formula & space group & functional & bulk modulus K [GPa] \\
\hline
Hf$_5$Ru$_4$Zn & P4/mmm, tetragonal & r2SCAN meta-GGA & 186 \\
BaIrZnIn$_2$ & P4/mmm, tetragonal & r2SCAN meta-GGA & 72 \\
elpasolite K$_2$NaCuF$_6$ & - & r2SCAN meta-GGA & 52 \\
MgSO$_3$ & R$\bar{3}$, rhombohedral & r2SCAN meta-GGA & 79 \\